Computed values

Crystal; Space group; Theory; Volume-normalized absorption cross section of a small nanosphere in water (400–700 nm) [μm²/μm³]; Volume-normalized absorption cross section of a small nanosphere in water (700–1350 nm) [μm²/μm³]
SrIr2Zn9; I4_1/amd; r2SCAN; 17; 4.4
Zr2C; P42/mnm; r2SCAN; 15; 8.9
La2Rh3IrGe4; P-4m2; r2SCAN; 19; 6.3
AgPoBr4; Cccm; r²SCAN+rVV10; 40; 7.4
Y2Ni4CuAs3; P-4m2; r2SCAN; 19; 6.9
YCu6O8Br; Fm-3m; r2SCAN; 19; 7.3
Sr2PdBr; P2_1/m; r²SCAN+rVV10; 27; 13
La4Pd3Te8; P-4m2; r²SCAN+rVV10; 15; 8.2
Y2Pd2Al; Immm; r2SCAN; 28; 5.0
ErPdGa2; Cmcm; r2SCAN; 17; 5.7
BaPd4In2; I4/mcm; r2SCAN; 23; 6.6
ZrPdGa2; P4/mmm; r2SCAN; 15; 6.4
PdPt2P; Cmcm; r2SCAN; 15; 4.8
Mg4NiBi; C2/c; r2SCAN; 13; 4.2
MgPtAg; C2/m; r2SCAN; 24; 4.5
Mg5PtAu2; Pbam; r2SCAN; 18; 2.1
Sc3TaN4; Cmmm; r2SCAN; 36; 6.2
CoRh2Ga8; C2/m; r2SCAN; 11; 6.0
Sr2Ir4Sn3Bi; P-4m2; r2SCAN; 23; 4.9
Y4GeTe2Se; P2/m; r²SCAN+rVV10; 16; 14
Sr3Pt2Ga4; C2/m; r2SCAN; 30; 8.9
Sc2ZrRu3; P-3m1; r2SCAN; 12; 8.8
CaAu4Ga4; P4_2/nmc; r2SCAN; 15; 3.5
YRuSi3; I4mm; r2SCAN; 13; 4.5
CaAg4Zn2; I4/mmm; r2SCAN; 23; 2.7
ScTaAl2; P4/mmm; r2SCAN; 14; 6.0
CaAuGe; Pnma; r2SCAN; 13; 6.3
WMo2Te2Se2S2; P3m1; r²SCAN+rVV10; 5.7; 0.95
Mg4InGa2; R-3m; r2SCAN; 7.0; 1.9
Sc3Cu4Si4; Immm; r2SCAN; 18; 6.6
Ag7Zn3Ga2; Fmmm; r2SCAN; 11; 2.0
Sr2Pd2Bi3; Cmcm; r²SCAN+rVV10; 21; 6.9